First-principles data

HfMoSn2Se8 (C2/m)
functional: DFT-r2SCAN
remark: not the ground state
net magnetic moment: 0.16 μB/atom